Computed values

monoclinic ordered Ga0.25Al0.75P (space group P21/c), (100) slab, against: water / band alignment (HSE06, as a correction to r2SCAN+rVV10) / HSE06 driving force for photocatalytic H₂ evolution at pH 7 0.64 eV / E(O₂/H₂O) − EV (HSE06, pH 7) 0.71 eV / limiting overpotential available for splitting neutral water on the most stable crystal face at the HSE06 level 0.64 eV
rhombohedral La7N14SrZr6 (space group R-3), compare: mixture / LDA / V0 (LDA) 14.41 Å^3/atom / E_f (LDA) -1.773 eV atom⁻¹
triclinic Ag2CuO4P (space group P1), H in an interstitial position / r2SCAN, against HSE06's band edges / donor level below the CBM 0.34 eV / deepest defect energy level (above the VBM or below the CBM, whichever is closer) 0.34 eV / acceptor level position above Ev 1.55 eV / formation energy of interstitial H⁺ with the Fermi level at the valence band maximum -0.05 eV
Sc3ZrN (space group P63/mmc) / r²SCAN / theoretical density 4.17 g/cm^3 / energy relative to competing phases 37 meV atom⁻¹ / energy of cohesion 5.36 eV atom⁻¹ / density of states at the Fermi level 0.70 per eV per atom
h-magnesium monoxide (space group P63/mmc) / DD-RSH-CAM / calculated band gap 7.2 eV [expt.: MgO (Fm-3m): band gap = 7.6 eV]
orthorhombic strontium metavanadate (space group Pnma) / HSE / calculated band gap 4.3 eV
monoclinic Cu12Ni6O (space group P21/m) / r²SCAN (remark: the magnetic order is undecided) / magnetic moment per atom 0.2 μ_B/atom
rhombohedral B2HfO6Sr (space group R-3), (01-12) slab / r²SCAN / γ_surf 0.8 J/m^2
hexagonal O25Sr10V6 (space group P-6) / r2SCAN+rVV10 / E_form -3.2 eV atom⁻¹
Al2O3 (space group Pbcn) / r²SCAN / theoretical density 4.07 g/cm^3 / energy relative to competing phases 101 meV atom⁻¹ / energy of cohesion 6.35 eV atom⁻¹ [expt.: Al2O3 (phase not stated): cohesive energy = 3077 kJ/mol (atomization enthalpy at 298 K, from tabulated formation and atomization enthalpies, thermochemical cycle); Al2O3 (α, R-3c): density = 3.97 g/cm³ (theoretical density)]
tetragonal In3KZr2 (space group I4/mmm) / r2SCAN+rVV10 / cell volume per atom 31 Å^3/atom
monoclinic Cs2H2N (space group C2), (112) slab / r2SCAN+rVV10 (remark: perhaps lowered by a distortion) / γ_surf 0.1 J/m^2
triclinic Bi2Cd7Mg16Te23 (space group P1) / HSEsol / theoretical density 4.63 g/cm^3
tetragonal Co2FeMn (space group P4/mmm), (102) slab / r²SCAN / γ_surf 2.5 J/m^2
hexagonal Al3C4 (space group P63/mmc) / r²SCAN / shear modulus 93 GPa / Young's modulus of elasticity 232 GPa
delafossite AgO2Sc (space group R-3m) / r²SCAN / E_form -2.5 eV atom⁻¹
rhombohedral C8Sn3Zr9 (space group R-3m), compare: mixture / LDA / V0 (LDA) 14.63 Å^3/atom / E_f (LDA) -0.758 eV atom⁻¹
Hf2TaW3 (space group P-3m1) / r²SCAN / theoretical density 16.98 g/cm^3 / energy relative to competing phases 273 meV atom⁻¹ / energy of cohesion 7.30 eV atom⁻¹ / density of states at the Fermi level 1.12 per eV per atom
hexagonal iridium diboride (space group P63/mmc) / r²SCAN / E_form -0.1 eV atom⁻¹
triclinic In4Li4Mg3S20Zn9 (space group P1), (100) slab / r2SCAN+rVV10 (remark: may be polar) / γ_surf 0.8 J/m^2
CuVO2 (space group C2/m) / r2SCAN+U / bulk modulus K 160 GPa
orthorhombic calcium metastannate (space group Pnma) / r2SCAN+rVV10 / theoretical density 5.60 g/cm^3 / energy relative to competing phases -31 meV atom⁻¹ / energy of cohesion 5.42 eV atom⁻¹ [expt.: density = 5.572 g/cm³ (perovskite type, X-ray cell volume)]
hexagonal AuO2Y (space group P63/mmc) / HSE06 with spin-orbit coupling where it matters, over all directions / conduction-band effective mass 0.43 m_e
tetragonal BaO5Sr2Ti (space group P4/ncc), (101) slab / r2SCAN+U / γ_surf 0.8 J/m^2
orthorhombic Au3CuTi4 (space group Pmm2), (100) slab / r²SCAN / γ_surf 1.7 J/m^2
SbTeSe (space group P-1) / r2SCAN+D4 / magnetic moment per atom 0.0 μ_B/atom
triclinic Li11Mo6O24Rh (space group P1) / HSE / calculated band gap 2.8 eV
rhombohedral ordered Sn0.5Si0.5F3 (space group R-3), (11-20) slab / r2SCAN+rVV10 / γ_surf 0.3 J/m^2
orthorhombic Co2KO4 (space group Pmmn) / r2SCAN+U / bulk modulus K 96 GPa
triclinic Al4Cu6Se16Zn7 (space group P1) / HSE / calculated Eg^dir 1.77 eV
rhombohedral Al2N4NaTa (space group R-3m) / r2SCAN+rVV10 / theoretical density 5.74 g/cm^3 / energy of cohesion 5.81 eV atom⁻¹
AsTe5 (space group Cmmm), (001) surface / r2SCAN+rVV10 / γ_surf 0.3 J/m^2